Measurements on Mg2Pb (Fm-3m) find a Debye temperature of 244 K. According to r²SCAN, antifluorite dimagnesium plumbide has an isotropic aggregate VP of 3.906 km/s, a polycrystalline shear wave velocity of 2.375 km/s and a ΘD (elastic) of 260.8 K. When unstrained MnNi (L1_0, P4/mmm) is measured, the Debye temperature is 422 K (calorimetric, low-temperature specific heat). At the PET-OMat-S (machine-learned potential) level, B2 MnNi in Pm-3m, no. 221 (in the MnZn lattice) shows an isotropic aggregate VP of 4.966 km/s, a polycrystalline shear wave velocity of 2.555 km/s and a ΘD (elastic) of 356.8 K. In the lab, unstrained BaTiO3 (P4mm) shows a longitudinal speed of sound of 5.47 km/s (thickness mode of piezoelectric plate) and a transverse speed of sound of 3.03 km/s (density 5.5 g/cm3). According to PET-MAD-S 1.6 (machine-learned potential), barium titanium oxide (BaTiO3) in Pm-3m, no. 221 (in the BaTaO3 lattice) has an isotropic aggregate VP of 6.693 km/s, a polycrystalline shear wave velocity of 4.058 km/s and a ΘD (elastic) of 558.7 K. According to r²SCAN, cubic perovskite potassium cadmium trifluoride has an isotropic aggregate VP of 4.915 km/s, a polycrystalline shear wave velocity of 2.429 km/s and a ΘD (elastic) of 315.5 K.